Task: estimate the r²SCAN+rVV10 result for ordered ZnTe$_{0.5}$Se$_{0.5}$ in Cm.
Answer: 11 component of the elastic stiffness tensor in Voigt notation 108 GPa, 12 component of the elastic stiffness tensor in Voigt notation 31.0 GPa, 13 component of the elastic stiffness tensor in Voigt notation 38.9 GPa, 22 component of the elastic stiffness tensor in Voigt notation 102 GPa, 23 component of the elastic stiffness tensor in Voigt notation 44.3 GPa and 33 component of the elastic stiffness tensor in Voigt notation 93.8 GPa

Task: estimate the r²SCAN shifted to the HSE06 gap result for Al$_{5}$O$_{3}$N$_{3}$ in Pmm2.
Answer: refractive index n$_{a}$ at 589 nm 1.82, b-axis refractive index at 589 nm 1.81 and RI at 589 nm (along c) 1.82

Task: estimate the r2SCAN result for LaNi$_{4}$As$_{2}$ in R$\bar{3}$m.
Answer: lanthanum electric field gradient (V$_{zz}$) -5.90 ×10²¹ V/m², asymmetry parameter of the electric field gradient at La 0.00, magnitude of the La quadrupole coupling constant 29.4 MHz, highest nuclear quadrupole resonance frequency of lanthanum 6.30 MHz, arsenic electric field gradient (V$_{zz}$) -5.55 ×10²¹ V/m² and asymmetry parameter of the electric field gradient at As 0.00

Task: estimate the r2SCAN result for La6CoIn2C in R-3.
Answer: occupation n_5d per La atom 2.0, normalized first moment of the occupied La 5d projected density of states about E$_{F}$ -1.75 eV, occupation n_4f per La atom 0.2, normalized first moment of the occupied La 4f projected density of states about E$_{F}$ -1.36 eV, occupation n_3d per Co atom 8.0 and normalized first moment of the occupied Co 3d projected density of states about E$_{F}$ -1.88 eV